Computed values

Calculations on AsH3 on a clean germanium (100) surface, p(2×2) reconstruction with asymmetric (buckled) dimers (adsorbed as the whole molecule, 0.78 per square nanometre) with r2SCAN+rVV10 (remark: at best metastable, as a reacted form is lower in r2SCAN+rVV10) yield a minimum As-Ge distance between adsorbate As and surface Ge of 2.53 angstrom and a largest adsorption-induced change in As-H bond length of -0.014 angstrom.